First-principles data

Within PBEsol, Ba2PCl [R-3m, #166] (+3% biaxial strain in the (10-10) plane) is found to have a computed band gap Eg of 1.06 eV.